Calculated properties

* pyrite-type PdF2: DFT (r2SCAN) maximum spin moment within an atomic sphere 1.36 μ_B, mean spin splitting ⟨ΔEs⟩ of the filled bands (topmost 1 eV) 0.043 eV, splitting between spin-up and spin-down bands averaged over the bottom 1 eV of empty states 0.020 eV, energy of the most stable non-altermagnetic spin configuration with respect to the most stable altermagnetic one 2.9 meV per magnetic atom
* Na3PuO4(O2) [#14]: DFT (r2SCAN) maximum spin moment within an atomic sphere 1.01 μ_B, energy of the most stable non-altermagnetic spin configuration with respect to the most stable altermagnetic one -1.4 meV per magnetic atom
* VCrP2 [#164]: DFT (r2SCAN) maximum spin moment within an atomic sphere 2.41 μ_B
* K2Ni2ZrS4 [#2]: DFT (r2SCAN) maximum spin moment within an atomic sphere 0.82 μ_B
* Fe2CoAlC [#123]: DFT (r2SCAN) maximum spin moment within an atomic sphere 1.98 μ_B
* Li2MnSnBr6 [#146]: r2SCAN+U+rVV10 maximum spin moment within an atomic sphere 4.55 μ_B
* V9S8 [#1]: DFT (r2SCAN) maximum spin moment within an atomic sphere 1.76 μ_B
* (NH4)2VF5 [#62]: r2SCAN+U+rVV10 maximum spin moment within an atomic sphere 1.52 μ_B, mean spin splitting ⟨ΔEs⟩ of the filled bands (topmost 1 eV) 0.000 eV, splitting between spin-up and spin-down bands averaged over the bottom 1 eV of empty states 0.00 eV, energy of the most stable non-altermagnetic spin configuration with respect to the most stable altermagnetic one 0.0 meV per magnetic atom
* CuMnTaO6 [P42nm]: r2SCAN+U maximum spin moment within an atomic sphere 2.57 μ_B, energy of the most stable non-altermagnetic spin configuration with respect to the most stable altermagnetic one -20 meV per magnetic atom
* beta-ReCl4 [P2/c]: r2SCAN+rVV10 maximum spin moment within an atomic sphere 1.26 μ_B, energy of the most stable non-altermagnetic spin configuration with respect to the most stable altermagnetic one -6.1 meV per magnetic atom
* GdMoO4F [P21/c]: DFT (r2SCAN) maximum spin moment within an atomic sphere 6.85 μ_B, energy of the most stable non-altermagnetic spin configuration with respect to the most stable altermagnetic one -0.2 meV per magnetic atom
* BaCaLa2Co [P4/mmm]: DFT (r2SCAN) maximum spin moment within an atomic sphere 0.80 μ_B
* CuCo3(PO4)4 [#6]: r2SCAN+U maximum spin moment within an atomic sphere 3.01 μ_B
* U2Co3Al9 [#63]: DFT (r2SCAN) maximum spin moment within an atomic sphere 2.16 μ_B, energy of the most stable non-altermagnetic spin configuration with respect to the most stable altermagnetic one -20 meV per magnetic atom
* EuMnPO [Pmc21]: DFT (r2SCAN) maximum spin moment within an atomic sphere 6.37 μ_B, energy of the most stable non-altermagnetic spin configuration with respect to the most stable altermagnetic one -20 meV per magnetic atom
* Pd2NiGa [#69]: DFT (r2SCAN) maximum spin moment within an atomic sphere 0.58 μ_B
* Pt2Cm5O12 [#12]: DFT (r2SCAN) maximum spin moment within an atomic sphere 6.32 μ_B
* Li4Mn2Ti3V3O16 [P1]: r2SCAN+U maximum spin moment within an atomic sphere 4.14 μ_B
* CrVO4 [#74]: r2SCAN+U maximum spin moment within an atomic sphere 2.37 μ_B, energy of the most stable non-altermagnetic spin configuration with respect to the most stable altermagnetic one -7.3 meV per magnetic atom; vs experimental value: CrVO4 (Cmcm): ordered moment = 2.1 μB (for Cr, 4.2 K)
* AgVF5 [C2/c]: r2SCAN+U maximum spin moment within an atomic sphere 0.78 μ_B, mean spin splitting ⟨ΔEs⟩ of the filled bands (topmost 1 eV) 0.005 eV, splitting between spin-up and spin-down bands averaged over the bottom 1 eV of empty states 0.008 eV, energy of the most stable non-altermagnetic spin configuration with respect to the most stable altermagnetic one 0.0 meV per magnetic atom
* CdZnCo2F8 [#65]: r2SCAN+U maximum spin moment within an atomic sphere 2.64 μ_B
* Tl3Y3PaS8 [#166]: r2SCAN+rVV10 maximum spin moment within an atomic sphere 0.89 μ_B
* Y6AlSe3 [P21/m]: r2SCAN+rVV10 maximum spin moment within an atomic sphere 0.22 μ_B
* 6H-BaFeO3 [#194]: r2SCAN+U maximum spin moment within an atomic sphere 3.80 μ_B, mean spin splitting ⟨ΔEs⟩ of the filled bands (topmost 1 eV) 0.014 eV, splitting between spin-up and spin-down bands averaged over the bottom 1 eV of empty states 0.008 eV, maximum spin polarisation of the current 0.0 %, energy of the most stable non-altermagnetic spin configuration with respect to the most stable altermagnetic one 0.2 meV per magnetic atom
* LaFeRuGe2 [#119]: DFT (r2SCAN) maximum spin moment within an atomic sphere 2.77 μ_B
* AgAu2F8 [P-1]: r2SCAN+rVV10 maximum spin moment within an atomic sphere 0.53 μ_B
* RbAgPuTe3 [#63]: r2SCAN+rVV10 maximum spin moment within an atomic sphere 4.58 μ_B, energy of the most stable non-altermagnetic spin configuration with respect to the most stable altermagnetic one -12 meV per magnetic atom
* Ba4YIr3O12 [#12]: DFT (r2SCAN) maximum spin moment within an atomic sphere 0.42 μ_B
* Tl2CrZr2Se6 [#12]: r2SCAN+rVV10 maximum spin moment within an atomic sphere 3.37 μ_B
* ScTaAl2 [#123]: DFT (r2SCAN) maximum spin moment within an atomic sphere 0.36 μ_B
* V12Pt3Al [#47]: DFT (r2SCAN) maximum spin moment within an atomic sphere 0.37 μ_B
* KBaFeO3 [#64]: r2SCAN+U maximum spin moment within an atomic sphere 3.65 μ_B, energy of the most stable non-altermagnetic spin configuration with respect to the most stable altermagnetic one -1.0 meV per magnetic atom